PBEsol run on GeCO₂Cl (space group C2/m) finished: formation energy = -1.06 eV per atom
LAK run on PtB (platinum monoboride) (space group P3̄m1) (remark: doubtful: it includes the strain energy of another functional's geometry) finished: formation energy = -0.20 eV per atom
HSE06 run on InCdCa₂ (space group P4/mmm) (remark: doubtful: it includes the strain energy of another functional's geometry) finished: formation energy = -0.42 eV per atom
rVV10 run on A15 vanadium-gallium (space group Pm3̄n) finished: formation energy = -0.14 eV per atom
LDA run on Cu₄AlTa (space group F4̄3m) (remark: doubtful: it includes the strain energy of another functional's geometry) finished: formation energy = 0.05 eV per atom
r2SCAN run on Al₃PAsSb (space group C222) finished: formation energy = -0.50 eV per atom
PET-OMAD-S (machine-learned potential) run on AlRu₃Ta₄ (space group P4/mmm) finished: formation energy = -0.27 eV per atom
HSE06 run on GaInCuAuTe₂Se₂ (space group P1) finished: formation energy = -0.44 eV per atom